Simulation summary

At the r2SCAN+rVV10 level, the band of the antisymmetric Mo-O stretch of O bonded to two Al and Mo (mixed with the skeletal bend at Al bonded to six O; one mode per cell) at the reacting site before the step O-H* + (O)2MoF4* → (O)3MoF3* + HF (earlier: MoF6 binds at O-H and loses F as HF, then the grafted group loses F as HF to another O-H) on hydroxylated alpha-Al₂O₃ (0001) carrying 15.3 × 10¹⁴ bridging OH/cm² (1.4 nm² cell) shows an average length of the stretching bonds of 1.849 Å and a longitudinal interatomic force constant (Cartesian IFC) of the bond of 18.1 eV/Å².
At the DFT-HSE06 level, a complex of yttrium on the hafnium site and carbon on the oxygen site in orthorhombic hafnium oxide (space group Pca2₁, orthorhombic) (in its lowest form at each charge) (remark: the supercell may bias an open shell's anisotropy; its two charges lie on unlike sites or axes; not checked against measurements) shows a thermodynamic transition level ε(0/-1) relative to the valence band maximum at a hydrostatic volumetric strain of -1.5% of 3.353 eV, a thermodynamic transition level ε(0/-1) relative to the valence band maximum at a hydrostatic volumetric strain of +1.5% of 3.325 eV, a CTL (0/-1) referenced to the valence band edge, +2% in-plane biaxial strain on (001) of 3.911 eV and a (0/-1) charge transition level above the VBM at +1% strain under uniaxial stress along [100] of 3.404 eV.
At the optB88-vdW//rev-vdW-DF2 level, CH₃CH(CH₃)OH* → CH₃CH(CH₂)OH* + H* on ethylbenzene-precovered Mo(110) (1.7 molecules/nm²) (1.75 nm² cell, PhEt: ethylbenzene) (remark: the same calculation in rev-vdW-DF2 missed its lab check on clean surfaces' barriers; the search may have missed a lower arrangement of the layer; any barrier to entering the layer is left out) shows an apparent activation barrier, referenced to the gas-phase reactant of -0.09 eV.
According to harmonic transition-state theory on optB88-vdW//rev-vdW-DF2, the reaction Si3H8* → SiH3SiH2SiH2* + H* on Si-terminated Mo3Si(110) precovered with 5.9 I per nm² (1.35 nm² cell) (remark: the same calculation in rev-vdW-DF2 missed its lab check on clean surfaces' barriers; it may split as it lands; the barrier may be far too high, as the top wasn't joined to the reactant; getting through the layer probably has a higher barrier; no saddle, as the path falls straight to the products) has a log10(kf/s⁻¹) at 200 °C of 0.4, a log10(kf/s⁻¹) at 300 °C of 2.3 and a log10(kf/s⁻¹) at 400 °C of 3.6.
According to DD-RSH-CAM, tin on the selenium site in cubic ordered ZnSe₀.₂₅S₀.₇₅ (space group P4̄3m, cubic) (an ordered alloy) has a trap level Et − Ev (-/2-) of 3.21 eV and a trap depth Ec − Et (-/2-) of 0.50 eV.
At the HSE06-D3(BJ)//r2SCAN+rVV10 with a ωB97M-V cluster correction level, the etch step (*N)3SiF + HF(g) + NH3(g) → (*N)2SiF2 + *NH + NH3(g) (HF breaking the Si-N back bond, with NH3 as the proton's relay) on NH₂/NH-terminated β-Si₃N₄(101̄0) (4.5 NH₂/nm², 4.5 NH/nm²) (1.32 nm² cell) (remark: r2SCAN+rVV10 missed its lab check on barriers) shows a ΔE‡ relative to the adsorbed reactants of 1.27 eV, a ΔETS vs. isolated reactants of -0.04 eV and a backward activation energy Ea,b (adsorbed products as reference) of 0.70 eV.
At the rev-vdW-DF2 level, SiCl4 adsorbed on Si-terminated tetragonal WSi2(112) precovered with 12.1 O per nm² (1.24 nm² cell) (remark: the surface itself rearranges; may include a further rebuilding of the surface) shows a Bader net charge Q_ads of 0.02 e, an adsorption-induced work function change of -0.24 eV and a highest harmonic wavenumber of the adsorbate of 596 1/cm.
At the ωB97M-V/SMD//B3LYP-D4 level, Si–O bond cleavage in Si(C₂H₅)(CH₃)₂-OSiH₃ (silylated oxide or low-k film cluster model) by OH⁻ in aqueous solution (3 further explicit waters, etchant at 1 mol/L, associative path) (remark: this method missed its lab check; the change with temperature is unreliable) shows an activation free energy at 80 °C (largest rise from the reactants or any earlier minimum) of 81.2 kJ/mol and a common logarithm of the transition-state theory (TST) rate per bond per second in 1 molar etchant at 80 °C of 0.9.
According to HSE06 ΔSCF on r2SCAN geometries, a Ga atom (with a share of the trapped electrons; neighbours O at 1.88, 1.88 and 2.00 Å; nearest metal In at 2.67 Å; 1.7 Å from the defect) at an O vacancy holding one H (charge -1; as H on metal; the missing O was bonded to 3 In and 1 Ga; nearest metals Ga at 1.7 Å, In at 1.9 Å, In at 2.4 Å, In at 2.5 Å and In at 3.6 Å) in amorphous In-Ga-O with In:Ga = 3:1 (remark: not checked against measurements; a learned potential made the glass; it may ionize in a larger cell; metals trap two of the electrons, and in HSE06 such forms are almost never as stable as charge +1; without the cell's charged background, about 0.2 eV higher per unit of positive charge) has a XPS chemical shift ΔEb of the Ga 2p level relative to its mean in the defect-free film of -0.37 eV.
At the ωB97M-V//r2SCAN+rVV10 level, the reaction Cu* + Cl* + 2 PMe3(g) → Cu vacancy + CuCl(PMe3)2(g) at a top Cu atom (originally bonded to 3 Cl) on (110)-oriented CuCl surface (1.60 nm² cell) (remark: not checked against measurements; the whole slab distorted, so it may not be the real surface) shows an overall energy of reaction per atom etched of -0.24 eV.
At the DFT-r2SCAN level, an O atom (bonded to 3 In; 3.78 Å from the defect) at an O vacancy (charge +2; the missing O was bonded to 4 In; nearest metals In at 2.4 Å, In at 2.4 Å, In at 2.5 Å, In at 2.6 Å and Zn at 3.7 Å) in amorphous In-Zn oxide (In:Zn = 5:1) (remark: such values missed their lab check; a learned potential made the glass) shows a ¹⁷O NMR quadrupolar coupling parameter C_Q of 4.53 MHz and an asymmetry parameter η of the electric field gradient tensor of 0.44.
According to r2SCAN on r2SCAN+rVV10 geometries, the reaction Hf-O + NH3 → Hf-NH2 + H-O of one molecule with one Hf-O bond in amorphous Hf2Si2O5N2 (at one 2.33 Å bond picked as typical, with the attacked Hf bonded to 5 O and 2 N, and the leaving O to 1 Si and 2 Hf at angles of 87° and 108° to the bond) (remark: the same calculation in r2SCAN+rVV10 missed its lab check on reaction energies; a learned potential made the glass; other bonds change too; the search is unsure in glasses with a metal; the attacked bond doesn't fully break) has an E(product) − E(empty glass) − E(free molecule) of 1.22 eV.